compound  case  functional  remark  isotropic value of the ⁶⁷Zn hyperfine A tensor [MHz]  ⁶⁷Zn hyperfine principal value (smallest in magnitude) [MHz]  principal value of A(⁶⁷Zn) with the second-largest magnitude [MHz]  principal ⁶⁷Zn HFCC (largest in magnitude) [MHz]
a-InGaZnO4 (cooling rate 3 K/ps)  Zn atom (neighbours O at 1.88, 1.91, 1.92 and 2.07 Å; nearest metal Zn at 2.89 Å; 2.64 Å from the defect) at an O vacancy (charge +1; the missing O was bonded to 1 In, 1 Ga and 2 Zn; nearest metals In at 1.7 Å, Ga at 2.0 Å, Zn at 2.3 Å, Zn at 2.6 Å and Ga at 3.5 Å)  r2SCAN meta-GGA  not checked against measurements; a learned potential made the glass; the isotropic part lacks core polarization; this form is never the stable one in HSE06  -7.5  -6.5  -7.1  -8.8